Simulation summary

* ZrSe2O8 (Pnma, no. 62): r2SCAN shifted to the HSE06 gap n_a(589 nm) 1.89, real part of the refractive index for E ∥ b at 589 nm 1.87, RI at 589 nm (along c) 1.88
* MnRbIO6 (P312, no. 149): r2SCAN meta-GGA paramagnetic Curie temperature θ_p -20 K
* Ba2CoB2O6 (C2/m, no. 12): r2SCAN+U pressure coefficient of the band gap dE_g/dP -6.4 meV/GPa, computed band gap volume deformation potential 0.37 eV, computed V(∂E_g^dir/∂V) 0.51 eV, normalized volume derivative of the magnetic moment, (V/M)(dM/dV) 0.00, bulk modulus B 58.3 GPa
* PbIn2PaCl8 (P2/m): r2SCAN+rVV10 μ_0M 0.031 T
* Nb2SrO6 (C2/m, no. 12): r2SCAN meta-GGA electric field gradient V_zz at Sr 5.25 ×10²¹ V/m², η of the EFG at Sr 0.15, magnitude of C_Q(Sr) 38.7 MHz, highest pure quadrupole resonance frequency of strontium 6.45 MHz, electric field gradient V_zz at Nb -3.57 ×10²¹ V/m², η of the EFG at Nb 0.24
* Ca2SnBi6 (C2/m): r2SCAN+rVV10 ε_2 at 3 eV excluding the intraband (Drude) term 13, ε_2 at 5 eV excluding the intraband (Drude) term 5.5
* Ca2PtGa7 (P-4m2): r2SCAN meta-GGA Ca 3d partial density of states at the Fermi level per eV per Ca atom 0.23, Pt 5d partial density of states at the Fermi level per eV per Pt atom 0.28, Ga 4s partial density of states at the Fermi level per eV per Ga atom 0.050, Ga 4p partial density of states at the Fermi level per eV per Ga atom 0.23
* C16H32CoN6O14 (P-1, no. 2): r2SCAN+rVV10 heat of formation -0.56 eV atom⁻¹
* SnNb14Ti (P4/mmm, no. 123): r2SCAN meta-GGA ε′(633 nm) -8.1, imaginary dielectric function ε_2(633 nm) 20
* PbTbCuSe3 (Pnma): r2SCAN meta-GGA mean Bader charge on lead atoms 1.07 e, mean Bader charge on terbium atoms 1.85 e, mean Bader charge on copper atoms 0.30 e, mean Bader charge on selenium atoms -1.07 e
* NiSc6Si2 (P-62m, no. 189): r2SCAN meta-GGA ε′(633 nm) 3.3, imaginary dielectric function ε_2(633 nm) 11
* CrThB4 (Pbam, no. 55): r2SCAN meta-GGA ε_2 at 0.5 eV excluding the intraband (Drude) term 38, ε_2 at 0.75 eV excluding the intraband (Drude) term 31, ε_2 at 1 eV excluding the intraband (Drude) term 23, ε_2 at 1.25 eV excluding the intraband (Drude) term 18, ε_2 at 1.5 eV excluding the intraband (Drude) term 18, ε_2 at 2 eV excluding the intraband (Drude) term 16
* InBi3Te6 (Cmc21, no. 36): r2SCAN shifted to the HSE06 gap + spin-orbit coupling n_a(589 nm) 3.47, real part of the refractive index for E ∥ b at 589 nm 3.52, RI at 589 nm (along c) 3.83
* Ti3In (Pm-3m): r2SCAN meta-GGA reflectance dip wavelength 490 nm, dip reflectivity R_dip 46 %
* Al4Co5Mn (P4/mmm, no. 123): r2SCAN meta-GGA volume-normalised absorption cross-section of a small spherical particle in water over 400–700 nm 15 μm²/μm³, volume-normalised absorption cross-section of a small spherical particle in water over 700–1350 nm 6.0 μm²/μm³
* PaAgKTe3 (Cmcm, no. 63): r2SCAN+rVV10 number of electrons in occupied 3p states per K atom 6.0, K 3p-band center vs. VBM (occupied states) -14.56 eV, number of electrons in occupied 4d states per Ag atom 9.8, Ag 4d-band center vs. VBM (occupied states) -4.71 eV, number of electrons in occupied 6d states per Pa atom 2.6, number of electrons in occupied 5f states per Pa atom 1.9
* C14H19NO (Pc, no. 7): r2SCAN+rVV10 magnitude of C_Q(N) 4.44 MHz, highest pure quadrupole resonance frequency of nitrogen 3.66 MHz
* LaYC4 (C2/m): r2SCAN meta-GGA Fermi-level density of states 0.29 per eV per atom
* BiPtGaO6 (P-31c): r2SCAN meta-GGA threshold photon energy ħω_ib for interband absorption 0.49 eV, total solar absorptance of an opaque surface 72 %, VLT (10 nm film) 72 %, width of the hyperbolic region 0.00 eV, mean imaginary part of the interband dielectric function from 800 to 2500 nm 7.9
* PtLa4Se2S (P2/m, no. 10): r2SCAN+rVV10 N(E_F) with SOC 0.60 per eV per atom
* Au5RhMg6 (Cmmm, no. 65): r2SCAN meta-GGA mean imaginary part of the interband dielectric function from 800 to 2500 nm 35
* RuMgLa2Ba (P4/mmm, no. 123): r2SCAN meta-GGA incompressibility 38 GPa
* Ba2LiAsO (P21/m, no. 11): HSE06 hybrid DFT computed smallest direct gap 1.64 eV, computed E_g (with SOC) 1.61 eV
* Ni6NbSc (Pmm2, no. 25): r2SCAN meta-GGA Sc 3d partial density of states at the Fermi level per eV per Sc atom 0.33, Nb 4d partial density of states at the Fermi level per eV per Nb atom 0.52, Ni 3d partial density of states at the Fermi level per eV per Ni atom 0.37
* SnAgSe2 (R-3m, no. 166): r2SCAN meta-GGA mean Bader charge on silver atoms 0.39 e, mean Bader charge on tin atoms 1.07 e, mean Bader charge on selenium atoms -0.73 e
* Ga9ScY2 (P4/mmm, no. 123): r2SCAN meta-GGA heat of formation -0.52 eV atom⁻¹
* K2ThPuSe4 (P2/m): r2SCAN+rVV10 V/N 30.3 A^3/atom
* Bi3Th5 (P63/mcm, no. 193): r2SCAN+rVV10 μ_0M 0.057 T, spin polarization ratio at the Fermi level 30 %
* ScBiAg2S4 (P2/m, no. 10): r2SCAN shifted to the HSE06 gap long-wavelength refractive index 3.18, ε_∞ 10.1, refractive index at a wavelength of 589 nm 3.70, static electronic birefringence 0.293, double refraction for 589 nm light 0.562, energy at which direct absorption first reaches 1 per micrometre 2.42 eV
* InMnRh2 (Fm-3m, no. 225): r2SCAN meta-GGA volume-normalised absorption cross-section of a small spherical particle in water over 400–700 nm 16 μm²/μm³, volume-normalised absorption cross-section of a small spherical particle in water over 700–1350 nm 5.2 μm²/μm³
* Ba2Y3Te6 (C2/m): r2SCAN+rVV10 (remark: metallic, and in good metals electrons carry most of the heat) Pugh ratio (K/G) 1.73, speed of longitudinal sound waves 3.55 km s⁻¹, transverse sound velocity 2.03 km s⁻¹, mean acoustic wave velocity 2.25 km s⁻¹, Debye temperature θ_D 201 K, glass limit of κ_lat 0.38 W m-1 K-1
* Rh5Sc2Te (Pbam, no. 55): r2SCAN meta-GGA mean Bader charge on scandium atoms 1.60 e, mean Bader charge on rhodium atoms -0.65 e, mean Bader charge on tellurium atoms 0.06 e